First-principles data

[HSE06 on r²SCAN+rVV10 geometries] nonpolar orthorhombic Pbcn polymorph of Hf0.5Zr0.5O2 in which Al occupies 3.12% of the metal positions and H occupies 1.56% of the anion positions, stress-free, one quasi-random Zr16Hf15AlO63H cell (remark: not checked against measurements): highest filled level relative to the polar Pca21 phase's (aligned at the anions) = -0.11 eV, lowest empty level relative to the polar Pca21 phase's (aligned at the anions) = 0.15 eV
[HSE06 on r²SCAN+rVV10 geometries] Ga-doped m-Hf0.25Zr0.75O2 (P21/c), 6.25 cat% Ga, with 1.56% compensating O vacancies, stress-free, one quasi-random Zr23Hf7Ga2O63 cell (remark: not checked against measurements): highest filled level relative to the polar Pca21 phase's (aligned at the anions) = 0.02 eV, lowest empty level relative to the polar Pca21 phase's (aligned at the anions) = 0.14 eV
[HSE06 on r²SCAN+rVV10 geometries] antipolar orthorhombic (Pbca) HfO2 with Al on 3.12% of the cation sites and P on 3.12% of the cation sites, stress-free, one quasi-random Hf30AlPO64 cell (remark: not checked against measurements; a more distorted form of the stress-free polar phase is lower): highest filled level relative to the polar Pca21 phase's (aligned at the anions) = -0.01 eV, lowest empty level relative to the polar Pca21 phase's (aligned at the anions) = -0.19 eV
[HSE06 on r²SCAN+rVV10 geometries] tetragonal (P42/nmc) ZrO2 with Sr on 3.12% of the cation sites and W on 3.12% of the cation sites, stress-free, one quasi-random Zr30SrWO64 cell (remark: not checked against measurements): highest filled level relative to the polar Pca21 phase's (aligned at the anions) = -0.16 eV, lowest empty level relative to the polar Pca21 phase's (aligned at the anions) = 0.30 eV
[HSE06 on r²SCAN+rVV10 geometries] Hf0.5Zr0.5O2 in the antipolar Pbca structure, dual-substituted on the cation sublattice with 12.5% La and 6.25% Mo, stress-free, one quasi-random Hf13Zr13La4Mo2O64 cell (remark: not checked against measurements): highest filled level relative to the polar Pca21 phase's (aligned at the anions) = 0.09 eV, lowest empty level relative to the polar Pca21 phase's (aligned at the anions) = -0.05 eV
[HSE06 on r²SCAN+rVV10 geometries] (Si, Ce) co-doped monoclinic ZrO2 (P21/c) with 6.25% Si and 6.25% Ce on the cation sites, stress-free, one quasi-random Zr28Si2Ce2O64 cell (remark: not checked against measurements; the monoclinic phase is strongly distorted): highest filled level relative to the polar Pca21 phase's (aligned at the anions) = -0.14 eV, lowest empty level relative to the polar Pca21 phase's (aligned at the anions) = -0.06 eV
[HSE06 on r²SCAN+rVV10 geometries] antipolar Pbca Hf0.5Zr0.5O2 co-doped with 3.12% Y on the cation sublattice and 1.56% H on the anion sublattice, stress-free, one quasi-random Zr16Hf15YO63H cell (remark: not checked against measurements): highest filled level relative to the polar Pca21 phase's (aligned at the anions) = -0.11 eV, lowest empty level relative to the polar Pca21 phase's (aligned at the anions) = -0.19 eV
[HSE06 on r²SCAN+rVV10 geometries] (Mg, Nb) co-doped monoclinic ZrO2 (P21/c) with 3.12% Mg and 6.25% Nb on the cation sites, stress-free, one quasi-random Zr29Nb2MgO64 cell (remark: not checked against measurements): highest filled level relative to the polar Pca21 phase's (aligned at the anions) = -0.02 eV, lowest empty level relative to the polar Pca21 phase's (aligned at the anions) = -0.09 eV